Calculated properties

## amorphous Al2O3 with 7.2 OH per nm², surface O atom (bonded to H and Al, and to Si of the adsorbate; 0.1 Å below the adsorbate-free surface's top heavy atom) beside intact adsorbed SiCl4, coverage 0.90 per nm²
r²SCAN on r²SCAN+rVV10 geometries results
remark: one small patch, and a learned potential made the glass; the surface is metastable, as it has a lower form; a bond of the surface opens
Bader charge on O in the ground state: -1.51 e
Bader atomic charge q(O) in the core-hole final state, hole charge counted: -0.93 e

## amorphous Ga2O3, O atom (of a hydroxyl; neighbours Ga at 2.00 Å (which has 6 O), Ga at 2.00 Å (5 O), Ga at 2.32 Å (5 O); H at 1.006 Å; 1.01 Å from the defect) at interstitial H (charge +1; as a hydroxyl; nearest metals Ga at 2.4 Å, Ga at 2.5 Å, Ga at 2.6 Å, Ga at 2.6 Å and Ga at 2.7 Å)
HSE06 on r²SCAN geometries results
remark: such values missed their lab check; a learned potential made the glass
C_Q (e²qQ/h) of ¹⁷O: -3.15 MHz
quadrupole asymmetry parameter η: 0.33

## adlayer of MoCp on Mo(111), slab area 1.55 × 10⁻¹⁴ cm² per cell
r²SCAN+rVV10//rev-vdW-DF2 results
remark: not checked against measurements
ΔEf per adsorbate at 4.5 nm^-2 vs. Mo(s), CH₄(g), H₂(g), mean: 5.01 eV

## P + Sc system (two neutral atoms in free space), interaction energy as a fraction of the bare internuclear repulsion, lowest state identified
scalar-relativistic r²SCAN results
remark: not checked against measurements
screening function at an interatomic distance of 1 Å: 0.0164
screening function at an interatomic distance of 1.1 Å: 0.0113
screening function at an interatomic distance of 1.2 Å: 0.00778
screening function at an interatomic distance of 1.3 Å: 0.00541
screening function at an interatomic distance of 1.4 Å: 0.00357
screening function at an interatomic distance of 1.5 Å: 0.00220

## the reaction Al(CH3CH(CH2)CH3)(Me-amd)* → Al(Me-amd)* + CH3CH(CH2)CH3* on Al/Sc-terminated Al3Sc(111), Me-amd: N,N'-dimethylacetamidinate
RPBE//rev-vdW-DF2 results
activation energy (Ea) relative to the adsorbed reactant state: 0.91 eV

## InGaZnO₄ with an amorphous structure, O atom (bonded to 1 In, 1 Ga and 2 Zn; 2.88 Å from the defect) at an O vacancy holding one H (charge +1; as H on metal; the missing O was bonded to 1 In, 2 Ga and 1 Zn; nearest metals Ga at 1.9 Å, Zn at 2.1 Å, In at 2.3 Å, Ga at 2.5 Å and Ga at 2.9 Å)
r2SCAN results
remark: not checked against measurements; a learned potential made the glass; without the cell's charged background, about 0.2 eV higher per unit of positive charge; with the core hole its sign may differ
initial-state O 1s core-level binding energy shift relative to the O average in the defect-free film: 0.72 eV
O 1s binding energy shift without final-state effects, relative to the same atom in the absence of the defect: 0.13 eV

## adsorbate-free wurtzite ZnO(101̄0), reaction Zn* + 2 HCl(g) + 2 PMe3(g) → Zn vacancy holding 2 H + ZnCl2(PMe3)2(g) at a top Zn atom (originally bonded to 3 O), periodic surface cell, 1.34 nm² in area
rev-vdW-DF2//r²SCAN+rVV10 results
remark: not checked against measurements
ΔE_rxn per atom removed (overall reaction): -3.13 eV

## gas-phase reaction SiH3(NsBu2) → SiH2 + HNsBu2
PBE0-D3(BJ) results
remark: not checked against measurements; the saddle lies below the separated products
HTS − H_reactants at 298 K, single step: 258.5 kJ/mol
single-step entropy of activation, ΔS‡, at 298 K and 1 bar: -6 J/(mol K)

## La + Tl system (two neutral atoms in free space), lowest-energy state found, separate α and β spatial orbitals
scalar-relativistic CCSD(T) results
remark: unlike r2SCAN's
2M_S at R = 1 Å: 2

## gaseous InMe2(OtBu)⁺, doublet, cation of: (tert-butoxo)dimethylindium
ωB97X-D3(BJ) results
Hirshfeld charge q(In): 0.75 e
net Hirshfeld charge of each methyl (CH3) ligand: -0.04 e
net Hirshfeld charge on the OtBu ligand: 0.34 e
Hirshfeld atomic spin population of indium: 0.01
Hirshfeld spin population of each methyl group bound to the central atom: 0.01
sum of Hirshfeld atomic spin populations over the tert-butoxido ligand: 0.97

## non-crystalline In–Ga–Zn oxide with [In]:[Ga]:[Zn] = 1:1:4, Zn atom (bonded to 4 O; 3.73 Å from the defect) at an O vacancy holding one H (charge -1; as H on metal; the missing O was bonded to 4 Zn; nearest metals Zn at 1.5 Å, Zn at 1.7 Å, In at 2.1 Å, Zn at 2.7 Å and Zn at 3.3 Å)
HSE06 on r²SCAN geometries results
remark: such values missed their lab check; a learned potential made the glass; it may ionize in a larger cell; metals trap two of the electrons, and in HSE06 such forms are almost never as stable as charge +1
C_Q(⁶⁷Zn): -21.7 MHz

## gas-phase dissociation Ir(OAc)2⁻ → Ir(OAc)⁻ (rearranged) + OAc
ωB97M-V//ωB97X-D3(BJ) results
remark: not checked against measurements; a ground state's spin is unsure
dissociation energy (T = 0 K): 4.53 eV